DFT results

Task: estimate the r²SCAN result for Al_Ga with added H near the a-Al2O3/a-InGa3Zn2O8 interface (at a depth of 0.3 Å in amorphous InGa3Zn2O8 from interface 1) (remark: one site in one model; not checked against measurements).
Answer: Eb(H) referenced to H interstitial 5.5 Å inside a-InGa3Zn2O8, bound > 0, EF = EV of a-InGa3Zn2O8 -0.08 eV, H binding energy relative to interstitial H 5.5 Å into a-InGa3Zn2O8, positive if bound, EF at midgap of a-InGa3Zn2O8 -0.08 eV and binding energy versus interstitial H 5.5 Å into amorphous InGa3Zn2O8, positive if bound, n-type limit with EF at the a-InGa3Zn2O8 CBM -0.08 eV